Simulation summary

1. Al4P2AsSb (Amm2): N12 (remark: doubtful) one-third of the trace of the high-frequency dielectric tensor 9.122, orientationally averaged refractive index in the long-wavelength limit 3.020
2. Pt$_{2}$Mn$_{3}$ (P4/mmm, No. 123), -2% uniaxial strain along [100]: PBEsol+SOC (remark: not the ground state; doubtful) calculated energy gap 0.00 eV